Computed values

Sc2GaN3 (P-3m1), +2.4% equibiaxial strain in (0001) | PET-MAD-S 1.6 (machine-learned potential) | cell volume per atom: 11.0 Å^3/atom
TeMoO6 (Amm2) | rev-vdW-DF2 | cell volume per atom: 12.2 Å^3/atom
Ag2MgHgAs2S6 (P1) | r²SCAN | cell volume per atom: 22.2 Å^3/atom
RuMoN2 (R-3m), under 6 GPa pressure | PBEsol | cell volume per atom: 9.5 Å^3/atom
Ta3WMo4N4 (P4mm), -0.75% equibiaxial strain in (001) | PBEsol | cell volume per atom: 12.0 Å^3/atom
Ga8P3NAs4 (R3m), +1.5% biaxial strain in the (0001) plane | PBEsol | cell volume per atom: 20.6 Å^3/atom
Ta3VO10 (Pm), +3% equibiaxial strain in (001) | PBEsol | cell volume per atom: 13.8 Å^3/atom
Cd4SeTe3 (R3m) | PBEsol | cell volume per atom: 32.8 Å^3/atom